crystal; theory; remark; energy barrier for migration of iridium self-interstitials parallel to [310] [eV]; energy barrier for migration of iridium self-interstitials parallel to [-130] [eV]
Ir self-diffusion along the Σ5 (001) twist grain boundary in fcc Ir; PBEsol; "the same calculation in r2SCAN missed its lab check; may depend on the cell's width"; 0.90; 0.90